First-principles data

GeNi<sub>2</sub>Sc (Cmcm) by r²SCAN => average volume per atom 14.1 Å³ per atom
Br<sub>3</sub>Li<sub>13</sub>N<sub>10</sub>P<sub>4</sub> (Fm-3m) by r²SCAN => band-gap shift per unit pressure 61.6 meV/GPa, computed band gap volume deformation potential -4.25 eV, computed dE_g^dir/d ln V -4.57 eV, bulk modulus (K) 69.0 GPa
CaIn<sub>5</sub>Pd<sub>3</sub> (Cmcm) by r²SCAN => bare plasma frequency ω<sub>pl</sub> 3.90 eV, root mean square (RMS) electron velocity on the Fermi surface 6.09 ×10⁵ m/s, product of resistivity and mean free path 21.2 ×10⁻¹⁶ Ω m², min. plasma freq. 2.82 eV, maximum plasma frequency 4.78 eV, ρ<sub>0λ</sub> along the best axis 15.1 ×10⁻¹⁶ Ω m²
LaRh<sub>2</sub>Si (Cmcm) by r²SCAN => number of electrons in occupied 3p states per Si atom 2.7, DOS-weighted average of E − E<sub>F</sub> over occupied Si 3p states -3.70 eV